DFT results

According to r²SCAN, Pu2C2Br (space group C2/c) has a states at the Fermi level of 0.78 per eV per atom.
According to r²SCAN, LiSc3Pa3S8 (space group R-3m) has a states at the Fermi level of 0.23 per eV per atom.